Calculated properties

Compound & Symmetry & Case & Theory & Remark & Result \\
\hline
the reaction RhCl3* + SiCl3* → RhCl2* + SiCl4* on Si-terminated MnP-type RhSi(011) (axes b < a < c) & - & - & harmonic transition-state theory on rev-vdW-DF2 & this method missed its lab check on barriers; further bonds break past the saddle & log10 of the forward rate constant in s⁻¹ at 200 °C, per site at unit coverages 1.2; log10 of the forward rate constant in s⁻¹ at 300 °C, per site at unit coverages 3.3; log10 of the forward rate constant in s⁻¹ at 400 °C, per site at unit coverages 4.7; log₁₀(k_−1/s⁻¹), reverse step, per site with θ = 1 for each reacting adsorbate, T = 300 °C 7.6 \\
a-InGaZnO$_4$ (cooling rate 270 K/ps) & - & O atom (bonded to 2 Ga and 1 Zn; 2.52 Å from the defect) at interstitial H (charge -1; as H on metal; nearest metals Ga at 1.8 Å, Zn at 1.8 Å, Zn at 2.0 Å, Ga at 2.7 Å and In at 3.5 Å) & DFT-r2SCAN & such values missed their lab check; a learned potential made the glass; usually not the lowest form at this charge & ¹⁷O quadrupole coupling constant (C_Q) 4.19 MHz; electric field gradient asymmetry parameter 0.45 \\
CHCHCC(a) → C$_2$H$_2$(a) + C2(a) at the Si-terminated CoSi$_2$(111) surface & - & - & RPBE//rev-vdW-DF2 & - & intrinsic activation energy of the surface step, from the adsorbed reactant 1.09 eV \\
adsorbate-free Ru(0001) & - & C atom (in C2H3O; bonded to O and C, and to Ru of the surface) of reacted MeCHO (split into C2H3O (on Ru) and H (on Ru)), coverage 0.99 per nm² & r2SCAN+rVV10 & other products may be lower & bond distance R(C–O) 1.26 Å; C-C bond distance 1.50 Å; C–Ru bond length to the surface 2.02 Å; z coordinate relative to the highest non-hydrogen atom of the slab without adsorbate 1.9 Å \\
amorphous In-Ga oxide (In:Ga = 3:1) & - & O atom (bonded to 3 In and 1 Ga at 1.98 to 2.29 Å), defect-free, quenched sample 3 & HSE06 on r2SCAN geometries & such values missed their lab check; a learned potential made the glass & ¹⁷O quadrupole coupling constant (C_Q) -2.01 MHz \\
conversion of adsorbed CH$_2$NCHC(CH$_2$)O and adsorbed oxygen into adsorbed CH$_2$C(O)CHNCH and adsorbed OH on Cu(111) & - & - & optB88-vdW//rev-vdW-DF2 & not checked against measurements & Δ$_r$E for separately adsorbed species 0.20 eV \\
decomposition of adsorbed SiClCH3 to adsorbed CH3 and adsorbed SiCl on the Ir(111) surface & - & - & r2SCAN+rVV10//rev-vdW-DF2 & not checked against measurements & Δ$_r$E for separately adsorbed species -0.03 eV \\
reaction cyclo[CH(SiH)CHCHCHCH]* → cyclo[CH(Si)CHCHCHCH]* + H* on Si-terminated ZrSi2(021) (axes c < a < b) & - & - & r2SCAN+rVV10//rev-vdW-DF2 & the same calculation in rev-vdW-DF2 missed its lab check; the barrier may be too low, as DFT didn't follow the whole path & intrinsic activation energy of the surface step, from the adsorbed reactant 0.47 eV \\
SiH$_4$ on clean Mo(110) & - & coverage 0.89 per nm², intact & vdW-DF2 & the same calculation in r2SCAN+rVV10 missed its lab check; partly dissociated, with a bond stretched by over 18%; at best metastable, as a reacted form is lower in r2SCAN+rVV10 & E$_{slab}$+ads − E$_{slab}$ − E$_{ads}$,free -1.28 eV \\
methylated amorphous SiO$_2$ as a model for SiOCH, with 2.8 Si–CH$_3$ nm⁻² and 1.4 OH nm⁻² & - & (ethylcyclopentadienyl)(pyrrolyl)ruthenium adsorbed on a full inhibitor layer of (dimethylamino)trimethylsilane (bound by SiMe3(NMe2) + H* → SiC3H9* + C2H7N; 0.7 per nm²), 1.45 nm² cell & transition-state theory on ωB97M-V//r2SCAN+rVV10 & not checked against measurements; one patch of a glass that a learned potential made; the slab may have a lower form; with estimated vibrations & Arrhenius activation energy of molecular desorption at 250 °C 0.67 eV; log10 of the molecular desorption rate constant in s⁻¹ at 150 °C 10.0; log10 of the molecular desorption rate constant in s⁻¹ at 250 °C 11.5; log10 of the molecular desorption rate constant in s⁻¹ at 350 °C 12.5 \\
removal of one chlorine atom from an isolated IrFCl$_3$ molecule to leave IrFCl$_2$ & - & - & CCSD(T)//ωB97X-D3(BJ) & not checked against measurements & BDE at 0 K 2.34 eV \\
clean Si(001)-2×1, strained by −3.0% in its plane & - & reaction Sn (adatom) + Si (top layer) → Sn (top layer) + Si (adatom) (an adatom's exchange into the top layer), 2.22 nm² cell & transition-state theory on HSE06-D3(BJ)//r2SCAN+rVV10 & not checked against measurements & log10 of the rate constant in s⁻¹ at 400 °C 0.5; log10 of the rate constant in s⁻¹ at 600 °C 3.3; log10 of the rate constant in s⁻¹ at 800 °C 5.1; log10 of the rate constant in s⁻¹ at 1000 °C 6.3 \\
anatase TiO$_2$ & I4$_1$/amd & iron-for-titanium substitution (FeTi), in its lowest form at each charge & DFT-HSE06 & the supercell may bias an open shell's anisotropy; not checked against measurements & shift of the defect formation energy on -1.5% hydrostatic volume change, q = -1, Fermi level pinned at the valence band maximum 34 meV; ΔE$_{form}$ (-2% biaxial strain, (001) plane, q = -1, E$_F$ at VBM) 130 meV; formation energy change ΔE$_{form}$ at the VBM for defect charge -1 (uniaxial stress ∥ [100], -1% strain) 29 meV \\
AlN(10$\bar{1}$0) with NH$_2$ and H coadsorbed on all surface Al and N sites, respectively (one per site) & - & reaction N-AlMe(OiPr)* + NH2 → N-Al(OiPr)(CH2)* + NH3 (hydrogen abstraction by a radical; following N-H* + AlMe2(OiPr) → N-AlMe(OiPr)* + CH4; the grafted Al is bonded to one N and one NH2 of the surface), 0.93 nm² cell & r2SCAN+rVV10 & not checked against measurements & reaction energy after byproduct desorption, relative to the separated reactants -0.46 eV; ΔE$_{rxn}$ from separated reactants to products still adsorbed on the surface -0.71 eV; E$_{des}$ of the gas-phase product 0.25 eV \\
elementary step CCCC_ads → 2 C2_ads at the Si-terminated tetragonal MoSi$_2$(112) surface & - & - & RPBE//rev-vdW-DF2 & not checked against measurements & Δ$_r$E for separately adsorbed species 0.85 eV \\
TiAlN$_2$ & I4$_1$/amd & vacancy-mediated zinc diffusion on the nitrogen sublattice, an ordered alloy & DFT-r2SCAN & not checked against measurements & E$_b$(solute–vacancy), with E$_b$ > 0 for attraction 1.08 eV \\